Relaxed structures from a DFT study of Mg on Al's site next to N on O's site in Al2O3 (R-3c)

They can include metastable forms and reference structures, such as a clean host or a free molecule. Learned potentials proposed many of the starting structures, and made any amorphous part.

A periodic cell (Al75MgNO113, net moment 2 μB), relaxed in DD-r2SCAN (32.2% exact exchange):
190
Lattice="4.7188 10.8976 -4.2966 7.0782 -9.5354 -4.2966 -11.797 -1.3622 -4.2966" pbc="T T T"
O -0.726 -1.477 -11.813
O 1.636 0.108 -11.817
O -0.909 1.364 -11.815
Al 0 -0.006 -10.988
Al 0.002 -2.73 -10.505
Al -2.351 1.368 -10.507
Al 2.358 1.357 -10.513
O -1.645 -5.335 -9.653
O 0.912 -4.093 -9.667
O -1.634 -2.834 -9.663
O 3.078 -2.841 -9.675
O -3.985 -1.254 -9.673
O 0.719 -1.258 -9.68
O 5.441 -1.251 -9.673
O -1.445 -0.002 -9.671
O 3.271 -0.004 -9.673
O 5.444 1.248 -9.682
O -3.985 1.252 -9.673
O 0.727 1.252 -9.666
O -1.634 2.837 -9.666
O 3.081 2.832 -9.676
O -3.802 4.085 -9.668
O 0.918 4.08 -9.655
O -1.636 5.339 -9.66
O -3.812 -4.072 -9.649
Al 4.718 2.718 -8.879
Al -0.001 -5.451 -8.83
Al -4.732 -5.434 -8.813
Al -2.359 -1.366 -8.827
Al 2.355 -1.377 -8.845
Al 7.079 -1.351 -8.831
Al -4.708 2.722 -8.828
Al -0.002 2.72 -8.831
Al -2.361 6.815 -8.835
Al 2.356 -4.092 -8.357
Al -4.714 -0.003 -8.352
Al -0.016 -0.008 -8.374
Al 4.72 -0.012 -8.367
Al 9.443 -0.002 -8.362
Al -2.352 4.089 -8.353
Al 2.368 4.087 -8.355
Al -4.727 8.167 -8.358
Al -4.719 -8.165 -8.348
Al -2.361 -4.087 -8.343
O 1.618 -0.151 -7.555
O 6.201 2.704 -7.553
O -0.915 -9.539 -7.52
O -3.082 -8.285 -7.516
O -5.446 -6.698 -7.503
O -0.723 -6.704 -7.519
O 1.445 -5.452 -7.521
O -3.275 -5.445 -7.502
O -5.448 -4.196 -7.511
O -0.722 -4.2 -7.515
O 3.986 -4.193 -7.516
O -3.076 -2.614 -7.513
O 1.635 -2.626 -7.522
O 6.339 -2.597 -7.514
O -5.606 -1.376 -7.527
O -0.914 -1.366 -7.523
O 3.801 -1.372 -7.536
O 8.518 -1.348 -7.515
O -3.074 -0.108 -7.521
O 6.356 -0.107 -7.526
O -5.426 1.48 -7.521
O -0.714 1.477 -7.534
O 3.999 1.473 -7.544
O 8.73 1.472 -7.525
O -3.263 2.728 -7.519
O 1.494 2.721 -7.488
O -5.44 3.973 -7.523
O -0.707 3.974 -7.517
O 4.018 3.973 -7.532
O 8.72 3.978 -7.522
O -7.804 5.558 -7.511
O -3.082 5.557 -7.52
O 1.639 5.553 -7.512
O -5.632 6.801 -7.515
O -0.917 6.811 -7.52
O -3.086 8.062 -7.524
Al -7.08 -6.807 -6.68
Al -2.36 -6.813 -6.682
Al 2.362 -6.812 -6.691
Al -4.714 -2.725 -6.682
Al 0.001 -2.727 -6.681
Al 4.709 -2.72 -6.677
Al 9.434 -2.696 -6.664
Al 2.333 1.259 -6.743
Al 7.118 1.339 -6.687
Al -7.067 1.37 -6.682
Al -2.348 1.365 -6.684
Al -4.718 5.443 -6.684
Al -0.002 5.456 -6.678
Al 4.719 5.451 -6.679
Al -2.358 9.533 -6.693
Al 4.848 2.703 -6.31
Al 2.364 -9.533 -6.215
Al -4.719 -5.452 -6.197
Al 0.001 -5.447 -6.209
Al 4.713 -5.439 -6.205
Al -2.354 -1.36 -6.203
Al 2.364 -1.376 -6.21
Al 7.068 -1.362 -6.2
Al -7.069 -1.347 -6.221
Al -9.461 2.726 -6.154
Al -4.712 2.721 -6.207
Al 0.012 2.732 -6.2
Al -2.365 6.813 -6.212
Al 2.353 6.815 -6.206
Al 7.077 6.803 -6.206
O 3.09 -8.06 -5.378
O 0.917 -6.813 -5.379
O 5.627 -6.804 -5.369
O -1.634 -5.563 -5.366
O 3.079 -5.556 -5.371
O -8.716 -3.982 -5.372
O -3.997 -3.979 -5.366
O 0.721 -3.98 -5.369
O 5.434 -3.967 -5.365
O -6.165 -2.721 -5.374
O -1.445 -2.73 -5.373
O 3.268 -2.723 -5.367
O -8.718 -1.471 -5.381
O -3.988 -1.474 -5.367
O 0.726 -1.476 -5.379
O 5.433 -1.464 -5.37
O -6.343 0.114 -5.356
O -1.623 0.115 -5.377
O 3.113 0.132 -5.45
O -8.523 1.359 -5.364
O -3.797 1.362 -5.372
O 0.931 1.377 -5.426
O 5.66 1.36 -5.393
O -6.353 2.615 -5.372
O -1.631 2.62 -5.374
N 3.178 2.846 -5.384
O -3.997 4.194 -5.371
O 0.698 4.224 -5.354
O 5.452 4.186 -5.385
O -1.461 5.457 -5.367
O 3.261 5.46 -5.35
O 0.711 6.712 -5.371
O 5.438 6.689 -5.367
O 3.076 8.279 -5.364
O 0.913 9.541 -5.374
O 7.783 -5.54 -5.326
Al 4.726 -8.174 -4.54
Al -2.36 -4.088 -4.532
Al 2.354 -4.086 -4.529
Al -9.441 -0.006 -4.539
Al -4.711 0 -4.535
Al 0.022 0.006 -4.534
Al 4.703 0.026 -4.543
Al -2.365 4.084 -4.532
Al 4.713 8.163 -4.527
Al 2.262 4.202 -4.412
Al 2.374 -6.806 -4.074
Al -4.721 -2.725 -4.061
Al -0.008 -2.721 -4.054
Al 4.713 -2.711 -4.055
Al -7.075 1.356 -4.061
Al -2.35 1.361 -4.062
Al 4.718 5.447 -4.055
Al -0.046 5.477 -4.05
Mg 2.308 1.339 -3.914
O 1.638 -5.351 -3.222
O -0.917 -4.093 -3.219
O 3.804 -4.084 -3.221
O 1.629 -2.857 -3.216
O -3.09 -2.843 -3.22
O -5.438 -1.254 -3.224
O -0.765 -1.272 -3.23
O 3.982 -1.24 -3.232
O 1.359 -0.114 -3.184
O -3.274 0.003 -3.226
O -5.44 1.253 -3.222
O -0.716 1.261 -3.231
O 4.1 1.266 -3.221
O -3.082 2.835 -3.226
O 1.585 2.965 -3.161
O -0.935 4.105 -3.212
O 3.797 4.107 -3.206
O 1.597 5.412 -3.196
Al -2.37 -1.366 -2.391
Al 2.349 -1.38 -2.381
Al -0.018 2.739 -2.373
Al -0.001 -0.023 -1.912
O -1.636 -0.111 -1.076
O 0.72 1.474 -1.076
O 0.906 -1.382 -1.046

A periodic cell (Al75MgNO113, charge -1, net moment 1 μB), relaxed in DD-r2SCAN (32.2% exact exchange):
190
Lattice="4.7188 10.8976 -4.2966 7.0782 -9.5354 -4.2966 -11.797 -1.3622 -4.2966" pbc="T T T"
O -0.726 -1.473 -11.81
O 1.635 0.11 -11.817
O -0.913 1.365 -11.815
Al 0 -0.001 -10.978
Al 0.004 -2.725 -10.502
Al -2.354 1.365 -10.504
Al 2.359 1.359 -10.509
O -1.643 -5.334 -9.658
O -3.808 -4.077 -9.657
O 0.912 -4.09 -9.665
O -1.633 -2.833 -9.664
O 3.079 -2.838 -9.673
O -3.985 -1.253 -9.673
O 0.723 -1.254 -9.67
O 5.445 -1.253 -9.675
O -1.444 -0.001 -9.671
O 3.275 -0.008 -9.685
O 5.449 1.248 -9.686
O -3.985 1.254 -9.669
O 0.724 1.251 -9.672
O -1.634 2.839 -9.67
O 3.081 2.834 -9.679
O -3.797 4.091 -9.667
O 0.913 4.085 -9.665
O -1.636 5.343 -9.664
Al -0.002 -5.452 -8.831
Al -4.727 -5.438 -8.82
Al -2.356 -1.36 -8.829
Al 2.361 -1.362 -8.834
Al 7.078 -1.361 -8.83
Al -4.707 2.728 -8.83
Al 0.002 2.721 -8.825
Al 4.715 2.71 -8.845
Al -2.362 6.816 -8.834
Al -4.718 -8.166 -8.354
Al -2.36 -4.088 -8.352
Al 2.357 -4.088 -8.357
Al -4.721 -0.004 -8.356
Al 0.006 0.002 -8.352
Al 4.719 -0.007 -8.364
Al 9.44 0.001 -8.357
Al -2.353 4.089 -8.354
Al 2.363 4.077 -8.35
Al -4.725 8.172 -8.36
O 4.014 1.462 -7.567
O -0.915 -9.537 -7.523
O -3.083 -8.283 -7.518
O -5.446 -6.699 -7.508
O -0.723 -6.703 -7.52
O 1.445 -5.451 -7.52
O -3.274 -5.444 -7.508
O -5.445 -4.198 -7.516
O -0.722 -4.199 -7.519
O 3.989 -4.197 -7.518
O -3.077 -2.617 -7.516
O 1.633 -2.623 -7.522
O 6.353 -2.611 -7.518
O -5.605 -1.379 -7.525
O -0.913 -1.363 -7.52
O 3.81 -1.383 -7.546
O 8.524 -1.353 -7.516
O -3.082 -0.112 -7.521
O 1.642 -0.124 -7.536
O 6.359 -0.112 -7.526
O -5.428 1.48 -7.521
O -0.739 1.475 -7.544
O 8.719 1.474 -7.522
O -3.268 2.729 -7.519
O 1.451 2.719 -7.519
O 6.184 2.721 -7.53
O -5.437 3.98 -7.518
O -0.722 3.977 -7.519
O 4.015 3.99 -7.549
O 8.716 3.979 -7.521
O -7.795 5.563 -7.512
O -3.082 5.559 -7.52
O 1.638 5.554 -7.516
O -5.63 6.809 -7.511
O -0.915 6.808 -7.52
O -3.083 8.062 -7.525
Al -7.08 -6.808 -6.681
Al -2.361 -6.812 -6.681
Al 2.359 -6.813 -6.686
Al -4.716 -2.727 -6.683
Al 0 -2.728 -6.68
Al 4.716 -2.723 -6.683
Al 9.44 -2.71 -6.678
Al -7.075 1.364 -6.692
Al -2.356 1.361 -6.684
Al 7.09 1.354 -6.683
Al -4.717 5.448 -6.682
Al 0 5.444 -6.677
Al 4.718 5.451 -6.679
Al -2.359 9.535 -6.69
Al 2.376 1.333 -6.638
Al 2.361 -9.534 -6.213
Al -4.72 -5.452 -6.202
Al -0.001 -5.454 -6.207
Al 4.715 -5.444 -6.208
Al -2.359 -1.365 -6.205
Al 2.36 -1.369 -6.214
Al 7.074 -1.361 -6.203
Al -7.072 -1.348 -6.225
Al -9.458 2.73 -6.193
Al -4.717 2.724 -6.209
Al 0.01 2.711 -6.2
Al 4.775 2.738 -6.242
Al -2.361 6.811 -6.21
Al 2.358 6.81 -6.202
Al 7.077 6.809 -6.208
N 3.103 2.703 -5.463
O 3.087 -8.063 -5.374
O 0.917 -6.818 -5.378
O 5.626 -6.805 -5.367
O -1.639 -5.561 -5.374
O 3.08 -5.56 -5.372
O -8.716 -3.979 -5.371
O -3.998 -3.98 -5.368
O 0.72 -3.987 -5.37
O 5.438 -3.973 -5.368
O -6.166 -2.722 -5.373
O -1.452 -2.735 -5.376
O 3.27 -2.734 -5.375
O -8.718 -1.471 -5.377
O -3.993 -1.477 -5.367
O 0.716 -1.493 -5.376
O 5.441 -1.471 -5.371
O -6.344 0.112 -5.357
O -1.649 0.104 -5.369
O 3.114 0.066 -5.428
O 0.842 1.319 -5.43
O -8.523 1.363 -5.367
O -3.806 1.363 -5.372
O 5.657 1.361 -5.385
O -6.351 2.615 -5.369
O -1.643 2.617 -5.374
O -3.997 4.196 -5.37
O 0.705 4.212 -5.364
O 5.478 4.219 -5.384
O -1.455 5.454 -5.369
O 3.277 5.471 -5.36
O 0.717 6.707 -5.374
O 5.445 6.706 -5.369
O 3.076 8.282 -5.363
O 0.912 9.537 -5.373
O 7.787 -5.541 -5.334
Al 4.722 -8.173 -4.536
Al -2.361 -4.092 -4.531
Al 2.355 -4.088 -4.533
Al -9.441 -0.001 -4.543
Al -4.715 -0.001 -4.535
Al 0.005 -0.006 -4.535
Al 4.695 0.022 -4.543
Al -2.36 4.086 -4.534
Al 2.342 4.106 -4.489
Al 4.714 8.167 -4.526
Al 2.363 -6.81 -4.065
Al -4.722 -2.728 -4.061
Al -0.007 -2.723 -4.057
Al 4.713 -2.713 -4.061
Al -7.077 1.358 -4.066
Al -2.355 1.361 -4.062
Al 4.721 5.446 -4.062
Al -0.004 5.453 -4.055
Mg 2.303 1.354 -3.989
O 1.64 -5.342 -3.225
O -0.917 -4.088 -3.223
O 3.806 -4.085 -3.223
O 1.632 -2.852 -3.22
O -3.091 -2.843 -3.22
O -5.44 -1.256 -3.225
O -0.768 -1.276 -3.229
O 3.989 -1.253 -3.223
O 1.359 -0.103 -3.185
O -3.279 0.001 -3.222
O -5.441 1.253 -3.223
O -0.734 1.255 -3.217
O 4.091 1.252 -3.215
O -3.086 2.834 -3.224
O 1.587 2.949 -3.165
O -0.931 4.099 -3.215
O 3.813 4.107 -3.201
O 1.631 5.389 -3.218
Al -2.372 -1.368 -2.387
Al 2.348 -1.37 -2.388
Al -0.01 2.733 -2.381
Al -0.001 -0.018 -1.916
O -1.639 -0.112 -1.072
O 0.716 1.474 -1.071
O 0.904 -1.377 -1.046

A periodic cell (Al75MgNO113, charge +1, net moment 1 μB), relaxed in r2SCAN:
190
Lattice="4.7594 10.9914 -4.332 7.1392 -9.6175 -4.332 -11.8986 -1.3739 -4.332" pbc="T T T"
O -0.72 -1.482 -11.888
O 1.649 0.11 -11.895
O -0.916 1.378 -11.913
Al -0.001 0.015 -11.077
Al -0.005 -2.74 -10.568
Al -2.394 1.385 -10.601
Al 2.374 1.384 -10.58
O -3.84 -4.124 -9.764
O 3.138 -2.901 -9.758
O -4.039 -1.268 -9.755
O -1.479 -0.008 -9.76
O 5.496 1.255 -9.78
O -1.661 2.88 -9.78
O 0.913 4.154 -9.807
O -1.662 5.398 -9.771
O -1.65 -5.38 -9.748
O 0.929 -4.103 -9.722
O -1.653 -2.856 -9.741
O 5.465 -1.264 -9.736
O 0.748 -1.224 -9.663
O 3.248 0.013 -9.68
O -4.028 1.264 -9.74
O 0.721 1.26 -9.715
O 3.107 2.863 -9.743
O -3.848 4.122 -9.748
Al 2.439 -1.476 -8.991
Al -0.008 2.806 -8.972
Al -4.756 -5.5 -8.927
Al -0.005 -5.492 -8.898
Al -2.413 -1.389 -8.908
Al 7.139 -1.376 -8.908
Al -4.764 2.749 -8.901
Al 4.784 2.747 -8.909
Al -2.382 6.872 -8.917
Al -4.761 -8.242 -8.436
Al -2.379 -4.121 -8.427
Al 2.373 -4.136 -8.408
Al -4.767 0.005 -8.422
Al -0.139 0.047 -8.441
Al 4.781 0.014 -8.426
Al 9.521 -0.005 -8.412
Al -2.41 4.136 -8.444
Al 2.376 4.157 -8.447
Al -4.76 8.246 -8.415
O -0.85 1.549 -7.662
O 1.361 2.871 -7.667
O -0.927 -9.622 -7.567
O -3.115 -8.36 -7.581
O -5.492 -6.752 -7.61
O -0.731 -6.757 -7.579
O -3.301 -5.49 -7.606
O 1.458 -5.491 -7.574
O -5.487 -4.229 -7.593
O -0.727 -4.23 -7.581
O 4.019 -4.215 -7.581
O -3.118 -2.642 -7.587
O 6.385 -2.633 -7.591
O 1.643 -2.543 -7.575
O -5.672 -1.383 -7.581
O -0.949 -1.369 -7.572
O 8.597 -1.385 -7.585
O 3.735 -1.291 -7.559
O -3.126 -0.116 -7.583
O 6.422 -0.12 -7.587
O -5.49 1.49 -7.572
O 4.204 1.512 -7.622
O 8.796 1.484 -7.583
O -3.326 2.766 -7.582
O 6.266 2.776 -7.569
O -5.505 4.015 -7.57
O 4.018 4.003 -7.568
O 8.801 4.013 -7.594
O -0.778 4.07 -7.613
O -7.868 5.609 -7.568
O -3.119 5.618 -7.592
O 1.643 5.628 -7.591
O -0.927 6.883 -7.582
O -3.116 8.145 -7.563
O -5.682 6.883 -7.549
O 1.179 0.169 -6.994
Mg 2.519 1.567 -6.861
Al -7.136 -6.865 -6.757
Al -2.39 -6.861 -6.754
Al 0 5.515 -6.753
Al 2.387 -6.872 -6.737
Al -0.016 -2.75 -6.724
Al 9.514 -2.756 -6.744
Al -4.763 -2.75 -6.741
Al 4.741 -2.737 -6.733
Al -7.123 1.388 -6.711
Al -2.429 1.381 -6.744
Al 7.145 1.374 -6.744
Al -4.761 5.485 -6.746
Al 4.756 5.482 -6.728
Al -2.361 9.626 -6.748
Al -0.05 2.816 -6.399
Al 2.39 -9.615 -6.261
Al -4.771 -5.476 -6.285
Al -0.002 -5.507 -6.251
Al 4.765 -5.497 -6.261
Al -2.4 -1.388 -6.26
Al 7.137 -1.378 -6.267
Al -9.51 2.75 -6.252
Al -4.768 2.757 -6.253
Al -2.361 6.861 -6.279
Al 2.381 6.866 -6.251
Al -7.128 -1.374 -6.234
Al 4.794 2.749 -6.247
Al 7.132 6.866 -6.248
Al 2.371 -1.374 -6.133
N 0.708 0.971 -5.884
O 3.117 -8.133 -5.423
O 0.928 -6.874 -5.416
O 5.688 -6.883 -5.435
O -1.655 -5.601 -5.418
O 3.117 -5.611 -5.418
O 7.874 -5.619 -5.437
O -8.797 -4.01 -5.404
O -4.039 -4.005 -5.423
O 0.732 -4.041 -5.412
O 5.487 -4.01 -5.424
O -1.47 -2.76 -5.413
O 3.302 -2.76 -5.402
O -6.219 -2.746 -5.408
O -8.792 -1.484 -5.408
O -4.039 -1.486 -5.416
O 5.477 -1.49 -5.431
O -6.405 0.115 -5.393
O -1.685 0.082 -5.405
O -8.602 1.371 -5.41
O -3.84 1.381 -5.416
O 5.69 1.37 -5.401
O -6.411 2.643 -5.403
O -1.634 2.627 -5.434
O -4.033 4.23 -5.412
O 0.718 4.204 -5.436
O 5.485 4.234 -5.402
O -1.459 5.493 -5.421
O 3.293 5.491 -5.403
O 0.723 6.75 -5.415
O 5.484 6.756 -5.402
O 3.107 8.351 -5.398
O 0.922 9.615 -5.414
O 0.717 -1.587 -5.339
O 3.108 0.097 -5.322
O 3.126 2.641 -5.339
Al 4.76 -8.245 -4.58
Al -2.395 -4.118 -4.575
Al 2.38 -4.142 -4.562
Al -9.519 0.001 -4.566
Al -4.755 0.002 -4.569
Al 4.79 -0.02 -4.558
Al -2.377 4.116 -4.584
Al 2.367 4.112 -4.574
Al 4.759 8.236 -4.561
Al -0.066 -0.137 -4.505
Al 2.393 -6.866 -4.089
Al 0.003 -2.809 -4.067
Al 4.76 -2.76 -4.081
Al -4.758 -2.743 -4.095
Al -7.136 1.372 -4.074
Al -2.379 1.372 -4.099
Al -0.013 5.491 -4.097
Al 4.745 5.492 -4.079
Al 2.513 1.344 -4.022
O 3.834 -4.128 -3.252
O -5.48 -1.265 -3.251
O 1.458 0.002 -3.262
O -0.709 1.242 -3.291
O 1.628 2.798 -3.305
O -3.103 2.863 -3.26
O -0.927 4.116 -3.259
O 1.64 5.363 -3.254
O 1.648 -5.389 -3.244
O -0.928 -4.141 -3.236
O -3.111 -2.857 -3.245
O 1.654 -2.875 -3.228
O -0.732 -1.304 -3.215
O 4.043 -1.276 -3.228
O -3.294 0 -3.247
O -5.481 1.267 -3.249
O 4.088 1.256 -3.197
O 3.828 4.12 -3.223
Al -2.391 -1.382 -2.392
Al 2.387 -1.386 -2.398
Al 0 2.733 -2.426
Al 0.007 -0.006 -1.896
O 0.924 -1.376 -1.07
O -1.645 -0.114 -1.079
O 0.732 1.479 -1.085

A periodic cell (Al75MgNO113, net moment 2 μB), relaxed in r2SCAN:
190
Lattice="4.7594 10.9914 -4.332 7.1392 -9.6175 -4.332 -11.8986 -1.3739 -4.332" pbc="T T T"
O -0.733 -1.49 -11.909
O 1.65 0.11 -11.914
O -0.918 1.376 -11.912
Al 0 -0.005 -11.079
Al 0.003 -2.753 -10.588
Al -2.372 1.379 -10.591
Al 2.379 1.369 -10.597
O 3.104 -2.864 -9.754
O -4.019 -1.264 -9.752
O 0.727 -1.267 -9.757
O 5.488 -1.262 -9.752
O -1.456 -0.001 -9.75
O 3.3 -0.004 -9.754
O -4.02 1.262 -9.752
O 5.492 1.258 -9.762
O 3.108 2.857 -9.756
O -1.658 -5.383 -9.736
O -3.843 -4.109 -9.73
O 0.919 -4.127 -9.746
O -1.648 -2.86 -9.743
O 0.734 1.264 -9.744
O -1.65 2.862 -9.747
O -3.837 4.12 -9.747
O 0.925 4.116 -9.736
O -1.651 5.385 -9.74
Al 4.758 2.738 -8.951
Al -4.772 -5.481 -8.888
Al -0.001 -5.499 -8.905
Al -2.377 -1.377 -8.902
Al 2.377 -1.385 -8.918
Al 7.14 -1.363 -8.905
Al -4.748 2.744 -8.901
Al -0.005 2.744 -8.909
Al -2.381 6.874 -8.909
Al -4.759 -8.235 -8.415
Al -2.381 -4.123 -8.411
Al 2.376 -4.126 -8.423
Al -4.753 -0.004 -8.419
Al -0.011 -0.006 -8.437
Al 4.762 -0.013 -8.435
Al 9.524 -0.001 -8.427
Al -2.374 4.126 -8.42
Al 2.385 4.124 -8.423
Al -4.767 8.238 -8.424
O -0.923 -9.621 -7.582
O -3.109 -8.356 -7.578
O -5.493 -6.756 -7.565
O -0.729 -6.762 -7.582
O -3.303 -5.492 -7.565
O 1.457 -5.499 -7.582
O -5.494 -4.233 -7.574
O -0.729 -4.236 -7.578
O 4.02 -4.229 -7.577
O -3.102 -2.637 -7.576
O 1.649 -2.646 -7.584
O 6.396 -2.621 -7.575
O -5.653 -1.388 -7.588
O -0.92 -1.376 -7.584
O 3.835 -1.385 -7.599
O 8.592 -1.361 -7.577
O -3.1 -0.109 -7.582
O 1.639 -0.144 -7.612
O 6.412 -0.109 -7.588
O -5.471 1.492 -7.583
O -0.721 1.491 -7.596
O 4.037 1.484 -7.61
O 8.803 1.486 -7.587
O 1.504 2.747 -7.55
O 6.248 2.731 -7.609
O -3.291 2.752 -7.581
O -5.487 4.007 -7.584
O -0.715 4.009 -7.58
O 4.047 4.01 -7.592
O 8.794 4.012 -7.583
O -7.87 5.605 -7.574
O -3.109 5.605 -7.581
O 1.652 5.602 -7.574
O -5.681 6.861 -7.576
O -0.925 6.87 -7.582
O -3.112 8.131 -7.586
Al 2.366 1.285 -6.783
Al -2.378 9.615 -6.75
Al -7.142 -6.866 -6.738
Al -2.38 -6.872 -6.74
Al 2.382 -6.87 -6.747
Al -4.753 -2.749 -6.739
Al 0.001 -2.75 -6.738
Al 4.751 -2.743 -6.735
Al 9.516 -2.722 -6.725
Al -7.126 1.378 -6.739
Al -2.368 1.377 -6.741
Al 7.174 1.354 -6.743
Al -4.759 5.491 -6.74
Al -0.003 5.503 -6.735
Al 4.758 5.5 -6.735
Al 2.384 -9.615 -6.264
Al 0.001 -5.494 -6.258
Al 4.753 -5.486 -6.254
Al -7.129 -1.36 -6.269
Al -2.373 -1.372 -6.252
Al 2.384 -1.386 -6.261
Al -4.752 2.745 -6.256
Al 4.872 2.725 -6.348
Al 0.01 2.757 -6.251
Al -2.386 6.872 -6.261
Al 2.372 6.875 -6.256
Al 7.138 6.863 -6.255
Al -4.761 -5.498 -6.247
Al 7.13 -1.373 -6.249
Al -9.544 2.748 -6.208
O 3.143 0.127 -5.489
O 0.932 1.387 -5.472
O 3.114 -8.13 -5.421
O 0.922 -6.872 -5.42
O 5.675 -6.863 -5.413
O -1.649 -5.611 -5.41
O 3.105 -5.605 -5.415
O 7.85 -5.588 -5.371
O -8.791 -4.016 -5.416
O -4.031 -4.013 -5.411
O 0.727 -4.014 -5.413
O 5.481 -4.002 -5.409
O -1.457 -2.753 -5.418
O -6.217 -2.745 -5.418
O 3.296 -2.746 -5.412
O -8.792 -1.484 -5.424
O -4.022 -1.486 -5.411
O 0.732 -1.488 -5.422
O 5.482 -1.478 -5.413
O -6.397 0.114 -5.399
O -1.636 0.117 -5.42
O -8.596 1.371 -5.409
O -3.829 1.374 -5.416
O 5.707 1.371 -5.435
O -6.408 2.637 -5.418
O -1.646 2.643 -5.418
N 3.18 2.849 -5.447
O -4.032 4.231 -5.415
O 5.498 4.224 -5.429
O 0.701 4.26 -5.4
O -1.473 5.504 -5.412
O 3.291 5.509 -5.396
O 5.485 6.747 -5.411
O 0.718 6.77 -5.416
O 3.103 8.351 -5.408
O 0.922 9.622 -5.418
Al 4.765 -8.244 -4.578
Al -2.38 -4.122 -4.572
Al 2.374 -4.121 -4.569
Al -9.522 -0.005 -4.579
Al -4.751 0 -4.574
Al 0.022 0.004 -4.568
Al 4.745 0.024 -4.579
Al -2.385 4.121 -4.571
Al 4.754 8.234 -4.566
Al 2.289 4.221 -4.466
Al 2.392 -6.866 -4.103
Al -4.762 -2.748 -4.093
Al -0.007 -2.745 -4.085
Al 4.754 -2.735 -4.087
Al -7.136 1.367 -4.092
Al -2.37 1.374 -4.093
Al -0.04 5.521 -4.081
Al 4.76 5.494 -4.087
Mg 2.335 1.357 -3.953
O -5.485 -1.265 -3.25
O -0.771 -1.283 -3.255
O 4.018 -1.252 -3.257
O -3.301 0.003 -3.252
O -0.723 1.272 -3.256
O -3.109 2.86 -3.252
O 1.65 -5.397 -3.248
O -0.925 -4.127 -3.246
O 3.836 -4.12 -3.248
O -3.116 -2.866 -3.247
O 1.643 -2.88 -3.243
O 1.373 -0.109 -3.209
O -5.487 1.265 -3.248
O 4.137 1.273 -3.245
O 1.599 2.987 -3.187
O -0.943 4.14 -3.238
O 3.833 4.135 -3.238
O 1.618 5.453 -3.229
Al -2.389 -1.377 -2.412
Al 2.37 -1.39 -2.404
Al -0.018 2.762 -2.396
Al 0 -0.022 -1.924
O 0.914 -1.393 -1.054
O -1.65 -0.112 -1.084
O 0.725 1.487 -1.083
